{"formula": "hexagonal B2GdRu3", "sg": "No. 191", "case": "B-site N (N_B), on 1 of 12 sublattice sites", "xc": "DFT-PBEsol", "a-axis lattice constant [Å]": 5.475, "c lattice constant [Å]": 2.972, "average distance from the dopant site to its 6 nearest neighbors [Å]": 2.105, "relative change in mean atomic volume [%]": -0.387}
{"formula": "cubic Ir7Si6Ti4", "sg": "No. 229", "case": "Ti-site vanadium, on 1 of 8 sublattice sites", "xc": "DFT-PBEsol", "a-axis lattice constant [Å]": 7.844, "average distance from the dopant site to its 12 nearest neighbors [Å]": 2.782, "relative change in mean atomic volume [%]": -0.206}
{"formula": "orthorhombic Ba2CuO3", "sg": "No. 71", "case": "Ba-site Ce (Ce_Ba), on 1 of 10 sublattice sites", "xc": "DFT (r2SCAN)", "a-axis lattice constant [Å]": 3.686, "b lattice parameter [Å]": 4.089, "c lattice constant [Å]": 13.43, "average distance from the dopant site to its 7 nearest neighbors [Å]": 2.424, "relative change in mean atomic volume [%]": -0.886}
{"formula": "tetragonal Se4SnZn2", "sg": "No. 82", "case": "Sn-site In (In_Sn), on 1 of 5 sublattice sites", "xc": "DFT (r2SCAN)", "a-axis lattice constant [Å]": 5.621, "c lattice constant [Å]": 11.33, "average distance from the dopant site to its 4 nearest neighbors [Å]": 2.594, "relative change in mean atomic volume [%]": -0.278}
{"formula": "trigonal BaCo2F6", "sg": "No. 162", "xc": "DFT (r2SCAN)", "a-axis lattice constant [Å]": 5.400, "c lattice constant [Å]": 5.570}
{"formula": "orthorhombic AuIn3SbSn", "sg": "No. 25", "case": "Sn-site Bi (Bi_Sn), on 1 of 4 sublattice sites", "xc": "DFT (r2SCAN)", "remark": "doubtful", "a-axis lattice constant [Å]": 4.625}
{"formula": "tetragonal O4SnSr2", "sg": "No. 138", "case": "Sr-site Ce (Ce_Sr), on 1 of 8 sublattice sites", "xc": "DFT-PBEsol", "a-axis lattice constant [Å]": 5.855, "c lattice constant [Å]": 12.33, "average distance from the dopant site to its 7 nearest neighbors [Å]": 2.525, "relative change in mean atomic volume [%]": 2.132}
{"formula": "cubic Mn", "sg": "No. 225", "xc": "DFT (r2SCAN)", "a-axis lattice constant [Å]": 3.471}
{"formula": "Sc2Ni4GaGe3", "sg": "P-4m2", "xc": "DFT (r2SCAN)", "a-axis lattice constant [Å]": 3.865, "c lattice constant [Å]": 9.859}
{"formula": "orthorhombic I5KSn2", "sg": "No. 69", "case": "Sn-site Al (Al_Sn), on 1 of 8 sublattice sites", "xc": "DFT (r2SCAN)", "a-axis lattice constant [Å]": 12.66, "b lattice parameter [Å]": 12.97, "c lattice constant [Å]": 15.78, "average distance from the dopant site to its 8 nearest neighbors [Å]": 3.592, "relative change in mean atomic volume [%]": 0.778}
{"formula": "Ag2Cu", "sg": "P4/nmm", "case": "Pd substituting for Ag (13-fold site), 1 in 16", "xc": "DFT (r2SCAN)", "a-axis lattice constant [Å]": 2.878, "c lattice constant [Å]": 11.04, "average distance from the dopant site to its 13 nearest neighbors [Å]": 2.821, "relative change in mean atomic volume [%]": -0.635}
{"formula": "orthorhombic ordered Hf0.25Zr0.75", "sg": "No. 25", "xc": "DFT (r2SCAN)", "a-axis lattice constant [Å]": 3.232, "b lattice parameter [Å]": 5.127, "c lattice constant [Å]": 5.603}
{"formula": "L12 PdCu3", "sg": "Pm-3m", "case": "Mg substituting for Pd, 1 in 8", "xc": "DFT (r2SCAN)", "a-axis lattice constant [Å]": 3.677, "average distance from the dopant site to its 12 nearest neighbors [Å]": 2.614, "relative change in mean atomic volume [%]": 0.405}
{"formula": "LiSrCuF6", "sg": "P312", "case": "Br substituting for F, 1 in 18", "xc": "hybrid DFT (HSE06)", "a-axis lattice constant [Å]": 5.218, "c lattice constant [Å]": 5.298, "average distance from the dopant site to its 2 nearest neighbors [Å]": 2.508, "relative change in mean atomic volume [%]": 4.681}
{"formula": "monoclinic CuIrO3", "sg": "No. 12", "xc": "DFT (r2SCAN)", "a-axis lattice constant [Å]": 5.341, "b lattice parameter [Å]": 8.348, "c lattice constant [Å]": 5.674, "density ρ [g cm⁻³]": 8.901, "mean NN distance [Å]": 1.935, "cell angle beta (conventional cell) [deg]": 116.4}
{"formula": "thortveitite (O7Sc2Si2)", "case": "Sc-site Nb (Nb_Sc), on 1 of 6 sublattice sites", "xc": "DFT (r2SCAN)", "a-axis lattice constant [Å]": 6.531, "b lattice parameter [Å]": 8.567, "c lattice constant [Å]": 4.670, "average distance from the dopant site to its 6 nearest neighbors [Å]": 2.162, "relative change in mean atomic volume [%]": 0.750}
{"formula": "rhombohedral LaSe8Zr4", "sg": "No. 166", "case": "Se-site S (S_Se) (3-fold site), on 1 of 16 sublattice sites", "xc": "DFT (r2SCAN)", "a-axis lattice constant [Å]": 7.574, "c lattice constant [Å]": 21.30, "average distance from the dopant site to its 3 nearest neighbors [Å]": 2.568, "relative change in mean atomic volume [%]": -0.203}
{"formula": "trigonal La3PSe2", "sg": "No. 164", "xc": "DFT (r2SCAN)", "a-axis lattice constant [Å]": 4.301, "c lattice constant [Å]": 10.59}
{"formula": "VOF2", "sg": "P1", "case": "Fe substituting for V (site 4 of 4), 1 in 12", "xc": "DFT (r2SCAN)", "a-axis lattice constant [Å]": 5.092, "b lattice parameter [Å]": 5.119, "c lattice constant [Å]": 9.143, "average distance from the dopant site to its 6 nearest neighbors [Å]": 1.940, "relative change in mean atomic volume [%]": -0.229}
{"formula": "Ni2AgIn", "sg": "P-3m1", "case": "Sn substituting for In (6-fold site), 1 in 9", "xc": "DFT (r2SCAN)", "a-axis lattice constant [Å]": 5.093, "c lattice constant [Å]": 8.741, "average distance from the dopant site to its 6 nearest neighbors [Å]": 2.529, "relative change in mean atomic volume [%]": -0.015}
{"formula": "La2CoNiO6", "sg": "R-3", "case": "Sn substituting for Ni, 1 in 4", "xc": "DFT (r2SCAN)", "a-axis lattice constant [Å]": 5.511, "c lattice constant [Å]": 13.19, "average distance from the dopant site to its 6 nearest neighbors [Å]": 2.035, "relative change in mean atomic volume [%]": 1.899}
{"formula": "WP2", "sg": "C2/m", "case": "Ag substituting for W, 16.7% Ag", "xc": "DFT (r2SCAN)", "a-axis lattice constant [Å]": 8.618, "b lattice parameter [Å]": 3.244, "c lattice constant [Å]": 7.499, "average distance from the dopant site to its 11 nearest neighbors [Å]": 2.816, "relative change in mean atomic volume [%]": 3.396}
{"formula": "orthorhombic LiMnO4", "sg": "No. 63", "case": "Mn-site Cr (Cr_Mn), x_Cr = 25%", "xc": "hybrid DFT (HSE06)", "a-axis lattice constant [Å]": 5.496, "b lattice parameter [Å]": 8.466, "c lattice constant [Å]": 6.596, "average distance from the dopant site to its 4 nearest neighbors [Å]": 1.632, "relative change in mean atomic volume [%]": 2.056}
{"formula": "monoclinic Cu3Ni2Y2", "sg": "No. 12", "xc": "DFT-PBEsol", "a-axis lattice constant [Å]": 9.498, "b lattice parameter [Å]": 4.002, "c lattice constant [Å]": 6.256}